First-principles data

Q: What does r2SCAN give for rhombohedral YMo16O44 (R-3)?
A: The formation enthalpy is -2.20 eV/atom.

Task: estimate the r2SCAN result for Nb5ZnSb2 (I4/mcm).
Answer: bulk modulus B 172 GPa

Q: What does r2SCAN give for rhombohedral Ta4Nb2Fe7 (R-3m)?
A: The average volume per atom is 14.4 Å3/atom.

Task: estimate the r²SCAN+rVV10 result for tetragonal YbAu4 (I4/m).
Answer: elongation of the equilibrium morphology 1.09, Wulff shape flatness 1, area fraction of the dominant facet family in the Wulff shape 43 %, weighted surface energy γ̄ (Wulff shape) 1.304 J/m^2, formation energy of a 5 nm nanoparticle -0.363 eV/atom and particle sphericity from the Wulff construction 0.94

Task: estimate the HSE06 result for CsTbCdTe3 (Cmcm) (remark: 4f levels left out).
Answer: calculated minimum direct energy gap 2.25 eV

Q: What does HSE06+D3 give for monoclinic LiAgV2O4F4 (P2/c)?
A: The calculated energy gap is 3.48 eV.

Task: estimate the r²SCAN+rVV10 result for KSc4S6 (Cmcm).
Answer: crystal density 3.01 g/cm³, energy relative to the most stable decomposition products 63 meV/atom, crystal binding energy relative to isolated atoms 5.41 eV/atom and Fermi-level density of states 0.26 per eV per atom

Q: What does r²SCAN+rVV10 give for the (100) surface of monoclinic SrSb2O4 (C2/m)?
A: The CBM depth below vacuum (semi-local functional) is 2.11 eV and the ionization potential (semilocal DFT) is 5.38 eV.

Q: What does r2SCAN give for TaO(AsO4) (Pnma)?
A: The formation enthalpy is -2.22 eV/atom.

Task: estimate the r2SCAN result for the (001) surface of tetragonal Fe2Co3 (I4/mmm).
Answer: E_vac − EF 4.00 eV

Q: What does r²SCAN+rVV10 give for Cs8Cu16ZrV7Se32 (P1)?
A: The formation enthalpy is -0.86 eV/atom.

Task: estimate the r²SCAN+rVV10 result for tetragonal Y3Ge6N11 (P4bm).
Answer: formation enthalpy -0.73 eV/atom